Computed values

rev-vdW-DF2 predicts that H diffusion toward the bulk at the W(110) surface (the most weakly bound atom of an adsorbed layer of 15.8 H atoms/nm² (9 per cell), with the others left on the surface, from its most stable site on the surface to that up to 2.15 Å deep) (remark: not checked against measurements; the saddle leads to a state with another adatom moved) has an energy barrier for the entire pathway, neglecting zero-point vibrational energy of 1.26 eV.
transition-state theory on rev-vdW-DF2//r2SCAN+rVV10 gives the etch step (*O)3Si(OH) + HF(g) + HF(g) → (*O)2SiF(OH) + *OH + HF(g) (HF breaking the Si-O back bond, with a second HF as the proton's relay) on a-SiO2 with a free-OH surface coverage of 1.4 groups/nm² (at the Si that starts bonded to O at 1.62, O at 1.64, O at 1.64 and O at 1.66 Å, whose 1.66 Å bond breaks, 1.45 nm² cell) (remark: r2SCAN+rVV10 missed its lab check on barriers; a higher saddle may lie on the way; one patch of a glass that a learned potential made; one site of one small amorphous model; other bonds change too; the surface is metastable, as it has a lower form) a log10 of the rate constant in s⁻¹ for reaction from the adsorbed state at 25 °C of -9.7, a log10 of the rate constant in s⁻¹ for reaction from the adsorbed state at 250 °C of -0.6 and a log10 of the rate constant in s⁻¹ for reaction from the adsorbed state at 600 °C of 4.2.
DFT (LDA) gives polar o-Hf0.5Zr0.5O2 with 3.12% of the cations replaced by Sr and 1.56% of the O sites left vacant as compensation ((111) film at +1% biaxial strain, one quasi-random Zr16Hf15SrO63 cell, single domain, axis 1 the long one and 3 along the polarization as counted from fluorite) (remark: not checked against measurements) an elastic stiffness coefficient c44 (Voigt notation) of 85 GPa, an elastic stiffness coefficient c55 (Voigt notation) of 82 GPa and an elastic stiffness coefficient c66 (Voigt notation) of 116 GPa.
rev-vdW-DF2 gives substitutional Al at the Ti site 0.8 Å below the Si/Ti-terminated TiSi(210) surface (axes b < c < a) (remark: this method missed its lab check on pure metals) a substitution energy of Al for Ti relative to bulk Al and bulk Ti of 1.71 eV and an energy of the impurity at this site relative to the same kind of site 5.1 Å deep (negative means more stable here) of -0.99 eV.
DFT (r2SCAN) predicts that an O atom (bonded to 1 In, 1 Ga and 1 Zn; 3.40 Å from the defect) at an O vacancy holding one H (charge +1; as H on metal; the missing O was bonded to 2 In, 1 Ga and 1 Zn; nearest metals Ga at 1.7 Å, In at 2.1 Å, In at 2.6 Å, Zn at 2.6 Å and Ga at 3.7 Å) in amorphous In-Ga-Zn-O (In:Ga:Zn = 1:3:2) (remark: not checked against measurements; a learned potential made the glass; without the cell's charged background, about 0.2 eV higher per unit of positive charge; with the core hole its sign may differ) has an O 1s binding energy shift without final-state effects, relative to the O average in the defect-free film of -0.07 eV and an initial-state ΔBE(O 1s) vs. the same atom without the defect of 0.09 eV.
HSE06-D3(BJ)//r2SCAN+rVV10 gives the etch step (*Ge)2(*GeH)GeH + HF(g) → (*Ge)2(*GeH)GeF + H2(g) (HF replacing H) on Ge(100)-(2×1):H with one H per dimer atom (1.28 nm² cell) (remark: its k-points omit Γ, so the gap may be too wide) a lowest unoccupied orbital energy ε_LUMO of the slab relative to E_vac (post-step, any volatile product removed) of -3.66 eV.
HSE06 on r2SCAN geometries gives an O atom (bonded to 1 In, 1 Ga and 1 Zn; 3.04 Å from the defect) at interstitial H (charge -1; as a hydroxyl; nearest metals Zn at 2.4 Å, Zn at 2.5 Å, In at 2.6 Å, In at 2.6 Å and In at 2.7 Å) in amorphous In-Ga-Zn oxide (In:Ga:Zn = 2:1:3) (remark: such values missed their lab check; a learned potential made the glass; metals trap two of the electrons, and in HSE06 such forms are almost never as stable as charge +1; includes a lasting rearrangement of the glass) a C_Q(¹⁷O) of -5.59 MHz.
RPBE//r2SCAN+rVV10 gives the etch reaction MnCl2(s) + pyridine(g) → MnCl2(py)(g) (py = pyridine) of bulk solid phase of MnCl2 in R-3m (remark: only r2SCAN+rVV10 has a lab check's verdict) an energy change of the overall reaction per etched atom of 0.00 eV.